DFT results

crystal, system, theory, remark, mean optical dielectric constant
monoclinic (P21/c) ZrO2 with Y on 12.5% of the cation sites and Mo on 6.25% of the cation sites, "stress-free, one quasi-random Zr26Y4Mo2O64 cell", DFT-r2SCAN, not checked against measurements, 4.96